| Crystal | Symmetry | Case | Functional | Remark | Result |
|---|---|---|---|---|---|
| C | Fmmm | neutral hydrogen at an interstitial site, 24-atom cell, from the pure elements | DFT (LDA) | doubtful: it includes the strain energy of another functional's geometry | formation energy 1.26 eV |
| cubic Na$_{3}$PS$_{4}$(001) slab | - | 17.3 Å film | DFT-PBE | - | ionisation energy 5.72 eV |